Computed values

## tetragonal Pd2VAl [P4/mmm]
r2SCAN+SOC results
orbital moment of V for c-axis magnetisation: -0.023 μ_B
local orbital moment on V for spin quantisation along the a axis: -0.014 μ_B

## trigonal CsTlCdCl6 [P312]
HSE results
theoretical band gap E_g: 3.7 eV

## orthorhombic Ag7ZnGa2Sn2 [Cmmm]
r²SCAN results
interband contribution to ε_2 at 0.5 eV: 73
interband contribution to ε_2 at 0.75 eV: 61
interband contribution to ε_2 at 1 eV: 35
interband contribution to ε_2 at 1.25 eV: 35
interband contribution to ε_2 at 1.5 eV: 22
interband contribution to ε_2 at 2 eV: 16

## rhombohedral Ca2LaCu2Ge2 [R-3m]
r2SCAN+rVV10 results
second-order elastic constant C11: 102 GPa
second-order elastic constant C12: 24.4 GPa
second-order elastic constant C13: 22.6 GPa
second-order elastic constant C33: 41.7 GPa
second-order elastic constant C44: 13.7 GPa
second-order elastic constant C14: 3.9 GPa

## tetragonal La2PtCu3Ge4 [P-4m2]
r²SCAN results
free-carrier plasma energy without interband screening: 4.26 eV
minimum unscreened plasma energy over polarizations: 3.51 eV
lowest-energy plasmon: 14.70 eV
absorptance averaged over the solar spectrum in the opaque limit: 41 %
light transmittance τ_v of a 10 nm layer: 26 %
width of the hyperbolic region: 0.00 eV

## orthorhombic NbV5Mo6 [Immm]
r²SCAN results
mean Bader charge on niobium atoms: 0.48 e
mean Bader charge on vanadium atoms: 0.65 e
mean Bader charge on molybdenum atoms: -0.62 e

## RbLiAc2O4 [Cmcm]
r²SCAN results
cell volume per atom: 19 A^3/atom

## Mg3Pd12Te [P4/mmm]
r²SCAN results
interband contribution to ε_2 at 0.5 eV: 94
interband contribution to ε_2 at 0.75 eV: 60
interband contribution to ε_2 at 1 eV: 39
interband contribution to ε_2 at 1.25 eV: 32
interband contribution to ε_2 at 1.5 eV: 28
interband contribution to ε_2 at 2 eV: 21